[DFT (LDA)] ordered Si0.5Sn0.5 [P63/mmc]: density of electronic states g(E) within roughly 0.2 eV on either side of the Fermi level = 0.518 states/eV per atom, mean Fermi speed = 10.60 10⁵ m/s